Calculated properties

formula; symmetry; functional; remark; net magnetic moment μ [μB/atom]
Ba₂Ni₂Cl; P6̄m2; r²SCAN; the magnetic order is undecided; 0.10
CaSi₂; P6₃/mmc; r²SCAN; -; 0.00
RbOsO₂F₂; P4/mmm; r2SCAN+rVV10; -; 0.00
Sr2OTe; P4/nmm; r2SCAN+rVV10; -; 0.00
Cs6HgBiF2; Fm-3m; GGA-PBEsol; -; 0.05
Ba₃NiRuSbO₉; P3̄m1; r2SCAN+U; -; 0.00
Li₇Nb₇O₈S₆; P3; r²SCAN; -; 0.00
Ca₂Ag₂In; P4/mbm; r²SCAN; -; 0.00